PbCO2Cl in C2/m, #12, substitutional Te on the Cl site, substituted fraction x = 1/8 by PBEsol → substitutional energy 3.01 eV
Hf6Zr2C4N in C2/m by HISS → calculated bandgap 0.00 eV
Rb2YScS4, (11-20)-oriented film, approximately 8 Å thick, with K on the outermost Rb sites by LDA → conduction band minimum below the vacuum level 2.80 eV
BaRhAl6 in P4/mmm, #123, neutral Al vacancy (next to 3 Al and 2 Rh), 32-atom cell, chemical potentials of the pure elements by optPBE-vdW (remark: doubtful) → defect formation energy 2.18 eV
RhAg2Zn5 in I4/mmm, #139, (100) facet, 3.9-Å-thick slab by PBEsol → work function Φ 4.12 eV
BaAg2InSn in Imm2 by r2SCAN → E_f -0.40 eV/atom
ordered Hf0.5Ti0.5Ge2 in Amm2, #38, (010) facet, 3.7-Å-thick slab by AM05 (remark: doubtful: it includes the strain energy of another functional's geometry) → surface energy σ 1.71 J/m^2
LaScPd6 in P4/mmm, #123, substitutional Au on the Pd site (next to 8 Pd and 4 Sc), substituted fraction x = 1/24 by r2SCAN → electronic density of states near the Fermi level (within about 0.4 eV) 0.324 states/eV per atom
Hf2CBi in P63/mmc, #194, (11-20) facet, 5.1-Å-thick slab by r2SCAN → average nearest-neighbor distance 2.395 Å, geometric slab thickness excluding atomic radii 4.298 Å, min. internuclear distance 2.153 Å
CoAgCu in C2/m, #12, neutral Co vacancy, 36-atom simulation cell by HSE06 → electronic density of states near the Fermi level (within about 0.4 eV) 0.245 states/eV per atom, spin polarization near E_F -20.47 %, net spin magnetisation per cell 22.58 μ_B, maximum spin magnetic moment on a single atom 2.210 μ_B
DyNi2Ge2 in I4/mmm, #139 by PBEsol → electronic density of states near the Fermi level (within about 0.4 eV) 1.532 states/eV per atom, spin polarization near E_F -56.57 %, maximum spin magnetic moment on a single atom 4.739 μ_B
K3BiAs6Se12 in P-3, #147, neutral As vacancy, 44-atom simulation cell by DD-RSH-CAM → calculated largest spacing between adjacent energy levels near the Fermi level 1.528 eV, calculated electronic gap between occupied and empty levels 1.528 eV, net spin magnetisation per cell 1 μ_B, maximum spin magnetic moment on a single atom 0.329 μ_B